Calculated properties

Task: estimate the DFT (r2SCAN) result for IrCu2Zn8 (Immm).
Answer: average volume per atom 13.7 Å^3/atom

Q: What does r2SCAN+rVV10 give for Tl2AgNp2Se6 (P-1)?
A: The average volume per atom is 29.9 Å^3/atom.